| Crystal | Space group | Functional | Phonon-limited resistivity at 300 K [μΩ cm] |
|---|---|---|---|
| RhCu3 | P-6m2 | DFT (PBEsol) | 7.9 |